First-principles data

Compound & Symmetry & Method & Result \\
\hline
Zr2Gd2O7 & C2/m & r²SCAN & mean phonon frequency (Gd) 139 cm-1; mean phonon frequency (Zr) 247 cm-1; mean phonon frequency (O) 397 cm-1 \\
Ni2CaSi2 & I4/mmm & r²SCAN & mean phonon frequency (Ca) 199 cm-1; mean phonon frequency (Ni) 182 cm-1; mean phonon frequency (Si) 301 cm-1 \\
Cd4Te3S & Pmm2 & r2SCAN+rVV10 & mean phonon frequency (Cd) 96 cm-1; mean phonon frequency (Te) 109 cm-1; mean phonon frequency (S) 231 cm-1 \\
Ba2Ti4O9F2 & C2/m & r²SCAN & mean phonon frequency (Ba) 106 cm-1; mean phonon frequency (Ti) 310 cm-1; mean phonon frequency (O) 421 cm-1; mean phonon frequency (F) 265 cm-1 \\
InZr2P3O12 & R-3c & r²SCAN & mean phonon frequency (In) 41 cm-1; mean phonon frequency (Zr) 232 cm-1; mean phonon frequency (P) 651 cm-1; mean phonon frequency (O) 490 cm-1 \\
KSbS2 & C2/c & r2SCAN+rVV10 & mean phonon frequency (K) 120 cm-1; mean phonon frequency (Sb) 110 cm-1; mean phonon frequency (S) 209 cm-1 \\
Sr3LaMnCrO8 & Amm2 & r2SCAN+U & mean phonon frequency (Sr) 151 cm-1; mean phonon frequency (La) 135 cm-1; mean phonon frequency (Mn) 348 cm-1; mean phonon frequency (Cr) 321 cm-1; mean phonon frequency (O) 394 cm-1 \\
antiperovskite SnCa3O & Pm-3m & r²SCAN & mean phonon frequency 193 cm-1; Debye temperature of the mean phonon frequency 369 K; widest phonon gap 0 cm-1; zero point energy 35.8 meV/atom; isochoric specific heat at 298 K 0.450 J/(g K) \\
InCdSbSe & R3m & r2SCAN+rVV10 & mean phonon frequency 118 cm-1; Debye temperature of the mean phonon frequency 227 K; widest phonon gap 0 cm-1; zero point energy 22.0 meV/atom; isochoric specific heat at 298 K 0.225 J/(g K) \\
BaLa2Se4 & I-42d & r2SCAN+rVV10 & mean phonon frequency (Ba) 102 cm-1; mean phonon frequency (La) 101 cm-1; mean phonon frequency (Se) 128 cm-1 \\
PdNi2F8 & C2/m & r2SCAN+U & mean phonon frequency (Ni) 222 cm-1; mean phonon frequency (Pd) 276 cm-1; mean phonon frequency (F) 327 cm-1 \\
Sr3P2S8 & R-3c & r2SCAN+rVV10 & mean phonon frequency (Sr) 107 cm-1; mean phonon frequency (P) 411 cm-1; mean phonon frequency (S) 239 cm-1 \\